Simulation summary

Q: What does r²SCAN+rVV10 give for the etch step (*Ge)GeH3 → *GeH + GeH2(g) (GeH2 leaving; once the site has reacted with 2 H2) on Ge(111):H (1 H per top Ge) (supercell cross-section 1.25 nm²) (remark: the saddle covers only part of the step)?
A: The Ge-H distance at the transition state (a bond that the reaction forms) is 2.24 Å, the scissile Ge–H bond length in the transition structure is 1.54 Å, the TS bond distance of the Ge–Ge bond cleaved in the reaction is 2.84 Å and the TS imag. freq. (lower limit) is 619 1/cm.